DFT results

* MgTaIr2 (space group P4/mmm), neutral tantalum antisite on the iridium site, 32-atom cell: r2SCAN mean outward NN displacement Δr around the defect 0.045 Å, maximum host-atom displacement 0.097 Å
* SrCo6S8 (space group R-3), neutral sulfur vacancy (4-fold site), 30-atom cell: r2SCAN mean outward NN displacement Δr around the defect 0.169 Å, maximum host-atom displacement 0.391 Å